DFT results

MACE-MPA-0 (machine-learned potential) run on Ge2 Rh3 Sc3 Si1 in P-62m, No. 189 finished: elastic modulus C44 = 86.98 GPa, ν (Hill average) = 0.293, aggregate compressional wave velocity VP = 5.821 km/s, aggregate shear-wave velocity VS = 3.148 km/s, Debye temperature (elastic) = 412.2 K
MACE-MPA-0 (machine-learned potential) run on BaIrNiCu in R3m finished: elastic modulus C44 = 11.87 GPa, ν (Hill average) = 0.324
DFT-PBEsol run on Cd8S5Te3 in P3m1 finished: elastic modulus C44 = 12.71 GPa, ν (Hill average) = 0.366, aggregate compressional wave velocity VP = 3.640 km/s, aggregate shear-wave velocity VS = 1.672 km/s, Debye temperature (elastic) = 184.8 K
PET-MAD-S 1.6 (machine-learned potential) run on Li1 N1 Pd1 Sr2 in P4/mmm, No. 123 finished: elastic modulus C44 = 24.08 GPa, ν (Hill average) = 0.228, aggregate compressional wave velocity VP = 4.431 km/s, aggregate shear-wave velocity VS = 2.630 km/s, Debye temperature (elastic) = 312.2 K